DFT results

| compound | symmetry | system | functional | result |
|---|---|---|---|---|
| Ga2S2Se | Cc | -3% biaxial strain in the (001) plane, other dimensions held | Hartree-Fock | lowest optical phonon frequency at Γ (imaginary shown as negative) 73.37 cm-1 |
| GaHf4Zn | I422 | - | DFT-r2SCAN | DOS within ~0.2 eV of E_F 0.956 states/eV per atom; direction-averaged ω_p 3.415 eV; Drude ħω_p (ab-plane component) 2.614 eV; c-axis Drude plasma frequency 4.618 eV; directionally averaged resistivity–mean free path product 14.34 10⁻¹⁶ Ω m²; (ρλ)_ab 20.87 10⁻¹⁶ Ω m² |
| S7Sn3TeV | P3m1 | on the lattice of Sn3ZrS7Te | r2SCAN+D3(BJ) | lowest optical phonon frequency at Γ (imaginary shown as negative) 13.11 cm-1 |
| BaO6SiTe | P-6c2 | - | vdW-DF2 | polycrystalline shear modulus in the Voigt-Reuss-Hill approximation 47.59 GPa; isotropic Young's modulus in the Voigt–Reuss–Hill (VRH) scheme 122.9 GPa; elastic tensor component C11 212.8 GPa; elastic tensor component C12 95.31 GPa; elastic tensor component C13 45.70 GPa |
| IrMoO6Ru | P3m1 | - | revTPSS | net magnetic moment μ 0.21 μB per atom |
| Ni3Zn | Pm-3m | - | DFT-r2SCAN | net magnetic moment μ 0.36 μB per atom |
| FeGa12Ru3 | Amm2 | +2.4% biaxial strain in the (001) plane | PET-MAD-S 1.6 (machine-learned potential) | strain energy E_s 12.10 meV atom⁻¹; half-trace of the in-plane stress tensor (compression negative) 4.603 GPa |
| gamma-AlTi | - | - | DFT (LDA) | volume 15.2 Å3/atom |